Simulation summary

Crystal & Symmetry & System & Functional & Remark & Result \\
\hline
alpha-Al2O3 & - & ruthenium atom occupying an aluminum lattice site (RuAl), total magnetization (μB): 3 for q = +2, 2 for q = +1 & DD-r2SCAN & such values missed their lab check & Franck–Condon relaxation energy in charge state +2 after a vertical transition from charge state +1 1.06 eV; S (q = +2, from the q = +1 geometry) 12; effective vibrational energy ħΩ of the charge +2 state along the +2/+1 configuration coordinate 79 meV; Franck–Condon relaxation energy in charge state +1 after a vertical transition from charge state +2 1.09 eV; S (q = +1, from the q = +2 geometry) 12; effective vibrational energy ħΩ of the charge +1 state along the +2/+1 configuration coordinate 80 meV \\
m-HfO2 & - & cobalt at an interstitial site (Co_i), M_tot = 2 μ_B at q = +1, M_tot = 1 μ_B at q = 0, metastable state at q = +1 & HISS & such values missed their lab check & Franck–Condon relaxation energy in charge state +1 after a vertical transition from charge state 0 1.35 eV; S (q = +1, from the q = 0 geometry) 51; effective vibrational energy ħΩ of the charge +1 state along the +1/0 configuration coordinate 22 meV; Franck–Condon relaxation energy in charge state 0 after a vertical transition from charge state +1 1.48 eV; S (q = 0, from the q = +1 geometry) 49; effective vibrational energy ħΩ of the charge 0 state along the +1/0 configuration coordinate 26 meV \\
zinc-blende SiGe & F-43m & vacant germanium site (VGe), ordered compound, not a random alloy, M_tot(q = -1) = 1 μB, M_tot(q = -2) = 2 μB & DFT-HSE06 & the same atoms are lower as another defect; the spin is unsure; such values missed their lab check & Franck–Condon relaxation energy in charge state -1 after a vertical transition from charge state -2 0.18 eV; S (q = -1, from the q = -2 geometry) 14; effective vibrational energy ħΩ of the charge -1 state along the -1/-2 configuration coordinate 13 meV; Franck–Condon relaxation energy in charge state -2 after a vertical transition from charge state -1 0.18 eV; S (q = -2, from the q = -1 geometry) 16; effective vibrational energy ħΩ of the charge -2 state along the -1/-2 configuration coordinate 11 meV \\
β-Ga2O3 & - & nitrogen at an interstitial site (N_i), M_tot = 1 μ_B at q = 0, M_tot = 0 μ_B at q = -1, metastable state at q = -1 & DFT-HSE06 & such values missed their lab check & Franck–Condon relaxation energy in charge state 0 after a vertical transition from charge state -1 1.36 eV; S (q = 0, from the q = -1 geometry) 41; effective vibrational energy ħΩ of the charge 0 state along the 0/-1 configuration coordinate 28 meV; Franck–Condon relaxation energy in charge state -1 after a vertical transition from charge state 0 1.41 eV; S (q = -1, from the q = 0 geometry) 37; effective vibrational energy ħΩ of the charge -1 state along the 0/-1 configuration coordinate 34 meV \\
sinoite (Si2N2O) & - & vacant nitrogen site (VN), total magnetization (μB): 0 for q = +1, 1 for q = 0 & HISS & the same atoms are lower as another defect; such values missed their lab check & Franck–Condon relaxation energy in charge state +1 after a vertical transition from charge state 0 1.41 eV; S (q = +1, from the q = 0 geometry) 39; effective vibrational energy ħΩ of the charge +1 state along the +1/0 configuration coordinate 31 meV; Franck–Condon relaxation energy in charge state 0 after a vertical transition from charge state +1 1.55 eV; S (q = 0, from the q = +1 geometry) 39; effective vibrational energy ħΩ of the charge 0 state along the +1/0 configuration coordinate 36 meV \\
beta-Si3N4 & P63/m & Ge on Si's site, net spin 0 μB at charge 0 and 1 μB at charge -1 & HISS & one charge is never the lowest (negative U); such values missed their lab check & Franck–Condon relaxation energy in charge state 0 after a vertical transition from charge state -1 1.81 eV; S (q = 0, from the q = -1 geometry) 36; effective vibrational energy ħΩ of the charge 0 state along the 0/-1 configuration coordinate 46 meV; effective vibrational energy ħΩ of the charge -1 state along the 0/-1 configuration coordinate 44 meV; emission bandwidth at 0 K for hole capture by a center of charge -1 0.74 eV \\
InGaZnO4 & P2/m & hafnium-vacancy pair (HfIn–VO), In and O sites in an ordered cation arrangement, the In site with 6 O neighbours (mean distance 2.19 Å), the O site with 3 In + 1 Zn (mean distance 2.12 Å), net moment of 1 μB in charge state +2 and 0 μB in charge state +1, taking the metastable configuration of charge state +2 & DFT-r2SCAN & one charge is never the lowest (negative U); the pair isn't bound at some charges; from an extrapolated curve; such values missed their lab check & Franck–Condon relaxation energy in charge state +1 after a vertical transition from charge state +2 0.90 eV \\
wurtzite ZnO & P63mc & Mn on Zn's site, net spin 4 μB at charge +1 and 5 μB at charge 0 & DFT-r2SCAN & from an extrapolated curve; such values missed their lab check & Franck–Condon relaxation energy in charge state +1 after a vertical transition from charge state 0 0.73 eV; S (q = +1, from the q = 0 geometry) 18 \\
diamond cubic Si & Fd-3m & platinum-zinc pair (PtSi–ZnSi), total magnetization (μB): 0 for q = 0, 1 for q = -1 & DFT-HSE06 & such values missed their lab check & Franck–Condon relaxation energy in charge state 0 after a vertical transition from charge state -1 0.15 eV; S (q = 0, from the q = -1 geometry) 15; effective vibrational energy ħΩ of the charge 0 state along the 0/-1 configuration coordinate 10 meV; Franck–Condon relaxation energy in charge state -1 after a vertical transition from charge state 0 0.14 eV; S (q = -1, from the q = 0 geometry) 15; effective vibrational energy ħΩ of the charge -1 state along the 0/-1 configuration coordinate 9 meV \\
wurtzite GaN & P63mc & vacancy of N next to interstitial H, net spin 0 μB at charge +2 and 1 μB at charge +1 & HISS & one charge is never the lowest (negative U); such values missed their lab check & Franck–Condon relaxation energy in charge state +2 after a vertical transition from charge state +1 1.39 eV \\
monoclinic ZrO2 & P21/c & silicon atom occupying a zirconium lattice site (SiZr), M_tot = 1 μ_B at q = +1, M_tot = 0 μ_B at q = 0, metastable state at q = +1 & DD-r2SCAN & from an extrapolated curve; such values missed their lab check & Franck–Condon relaxation energy in charge state +1 after a vertical transition from charge state 0 1.25 eV; S (q = +1, from the q = 0 geometry) 30 \\
wurtzite AlN & P63mc & boron atom occupying an aluminum lattice site (BAl), total magnetization (μB): 1 for q = +1, 0 for q = 0 & HISS & from an extrapolated curve; such values missed their lab check & Franck–Condon relaxation energy in charge state +1 after a vertical transition from charge state 0 2.32 eV; S (q = +1, from the q = 0 geometry) 43 \\
MgO & Fm-3m & phosphorus atom occupying an oxygen lattice site (PO), total magnetization (μB): 2 for q = +1, 1 for q = 0 & DFT-r2SCAN & such values missed their lab check & Franck–Condon relaxation energy in charge state +1 after a vertical transition from charge state 0 0.95 eV; S (q = +1, from the q = 0 geometry) 16; effective vibrational energy ħΩ of the charge +1 state along the +1/0 configuration coordinate 48 meV; Franck–Condon relaxation energy in charge state 0 after a vertical transition from charge state +1 1.02 eV; S (q = 0, from the q = +1 geometry) 17; effective vibrational energy ħΩ of the charge 0 state along the +1/0 configuration coordinate 50 meV \\
cubic In2O3 & - & vacant indium site (VIn), In site with O coordination number 6 and average bond distance 2.19 Å, supercell moment 3 μB for charge +2, 2 μB for charge +1 & DD-r2SCAN & the same atoms are lower as another defect; the spin is unsure; such values missed their lab check & Franck–Condon relaxation energy in charge state +2 after a vertical transition from charge state +1 1.06 eV; S (q = +2, from the q = +1 geometry) 33; effective vibrational energy ħΩ of the charge +2 state along the +2/+1 configuration coordinate 28 meV; Franck–Condon relaxation energy in charge state +1 after a vertical transition from charge state +2 1.17 eV; S (q = +1, from the q = +2 geometry) 33; effective vibrational energy ħΩ of the charge +1 state along the +2/+1 configuration coordinate 31 meV \\
α-quartz SiO2 & P3221 & gold at an interstitial site (Au_i), M_tot = 1 μ_B at q = 0, M_tot = 0 μ_B at q = -1, metastable state at q = 0 & HISS & one charge is never the lowest (negative U); such values missed their lab check & Franck–Condon relaxation energy in charge state 0 after a vertical transition from charge state -1 1.02 eV; S (q = 0, from the q = -1 geometry) 31; effective vibrational energy ħΩ of the charge 0 state along the 0/-1 configuration coordinate 24 meV; Franck–Condon relaxation energy in charge state -1 after a vertical transition from charge state 0 1.09 eV; S (q = -1, from the q = 0 geometry) 33; effective vibrational energy ħΩ of the charge -1 state along the 0/-1 configuration coordinate 25 meV \\
hafnon (HfSiO4) & - & vacant hafnium site (VHf), total magnetization (μB): 0 for q = -2, 1 for q = -3 & DD-r2SCAN & a lower electronic state was found; one charge is never the lowest (negative U); such values missed their lab check & Franck–Condon relaxation energy in charge state -2 after a vertical transition from charge state -3 3.01 eV; Franck–Condon relaxation energy in charge state -3 after a vertical transition from charge state -2 5.23 eV \\
zinc-blende InP & F-43m & O on P's site, net spin 0 μB at charge +1 and 1 μB at charge 0 & DD-r2SCAN & such values missed their lab check & Franck–Condon relaxation energy in charge state +1 after a vertical transition from charge state 0 0.12 eV; S (q = +1, from the q = 0 geometry) 5.2; effective vibrational energy ħΩ of the charge +1 state along the +1/0 configuration coordinate 20 meV; Franck–Condon relaxation energy in charge state 0 after a vertical transition from charge state +1 0.12 eV; S (q = 0, from the q = +1 geometry) 5.0; effective vibrational energy ħΩ of the charge 0 state along the +1/0 configuration coordinate 21 meV \\
zinc-blende GaP & F-43m & gold atom occupying a gallium lattice site (AuGa), total magnetization (μB): 3 for q = +1, 2 for q = 0 & DFT-r2SCAN & the spin is unsure; a lower electronic state was found; one charge would lose its carrier to a band; such values missed their lab check & Franck–Condon relaxation energy in charge state +1 after a vertical transition from charge state 0 0.13 eV; S (q = +1, from the q = 0 geometry) 9.1; effective vibrational energy ħΩ of the charge +1 state along the +1/0 configuration coordinate 13 meV; Franck–Condon relaxation energy in charge state 0 after a vertical transition from charge state +1 0.14 eV; S (q = 0, from the q = +1 geometry) 9.3; effective vibrational energy ħΩ of the charge 0 state along the +1/0 configuration coordinate 13 meV \\
hexagonal La2O3 & P-3m1 & Mn on La's site, net spin 2 μB at charge +2 and 3 μB at charge +1 & DFT-r2SCAN & one charge is never the lowest (negative U); such values missed their lab check & Franck–Condon relaxation energy in charge state +2 after a vertical transition from charge state +1 1.21 eV; S (q = +2, from the q = +1 geometry) 34; effective vibrational energy ħΩ of the charge +2 state along the +2/+1 configuration coordinate 31 meV; Franck–Condon relaxation energy in charge state +1 after a vertical transition from charge state +2 1.38 eV; S (q = +1, from the q = +2 geometry) 39; effective vibrational energy ħΩ of the charge +1 state along the +2/+1 configuration coordinate 31 meV \\
4H-SiC & - & boron at an interstitial site (B_i), M_tot = 0 μ_B at q = +3, M_tot = 1 μ_B at q = +2, metastable state at q = +3 & DD-r2SCAN & such values missed their lab check & Franck–Condon relaxation energy in charge state +3 after a vertical transition from charge state +2 0.57 eV; S (q = +3, from the q = +2 geometry) 7.0; effective vibrational energy ħΩ of the charge +3 state along the +3/+2 configuration coordinate 76 meV; Franck–Condon relaxation energy in charge state +2 after a vertical transition from charge state +3 0.52 eV; S (q = +2, from the q = +3 geometry) 6.6; effective vibrational energy ħΩ of the charge +2 state along the +3/+2 configuration coordinate 73 meV \\
C & Fd-3m & Cu on C's site, net spin 2 μB at charge +1 and 3 μB at charge 0 & HISS & the spin is unsure; such values missed their lab check & Franck–Condon relaxation energy in charge state +1 after a vertical transition from charge state 0 0.19 eV; S (q = +1, from the q = 0 geometry) 4.4; effective vibrational energy ħΩ of the charge +1 state along the +1/0 configuration coordinate 44 meV; Franck–Condon relaxation energy in charge state 0 after a vertical transition from charge state +1 0.19 eV; S (q = 0, from the q = +1 geometry) 4.3; effective vibrational energy ħΩ of the charge 0 state along the +1/0 configuration coordinate 44 meV \\
diamond-cubic Ge & - & cobalt at a substitutional site (CoGe), total magnetization (μB): 0 for q = +1, 1 for q = 0 & DFT-r2SCAN & may be a broken-symmetry spin state; one charge would lose its carrier to a band; this level is far from its measurements; such values missed their lab check & Franck–Condon relaxation energy in charge state +1 after a vertical transition from charge state 0 0.02 eV; S (q = +1, from the q = 0 geometry) 1.0; effective vibrational energy ħΩ of the charge +1 state along the +1/0 configuration coordinate 19 meV; Franck–Condon relaxation energy in charge state 0 after a vertical transition from charge state +1 0.02 eV; S (q = 0, from the q = +1 geometry) 1.0; effective vibrational energy ħΩ of the charge 0 state along the +1/0 configuration coordinate 20 meV \\
zinc-blende GaAs & F-43m & nickel at an interstitial site (Ni_i), M_tot = 1 μ_B at q = +1, M_tot = 0 μ_B at q = 0, metastable state at q = 0 & DFT-r2SCAN & one charge would lose its carrier to a band; such values missed their lab check & Franck–Condon relaxation energy in charge state 0 after a vertical transition from charge state +1 0.61 eV \\
alpha-GeSe & Pnma & interstitial Cr & r2SCAN+rVV10 with HSE06 band edges & a lower state may be missing; unreliable, as a larger cell changes the relaxation energy greatly & Franck–Condon relaxation energy on electron trapping by the +2 charge state 0.26 eV; average phonon energy ⟨ħω⟩ for electron trapping at a defect of charge +2 15 meV \\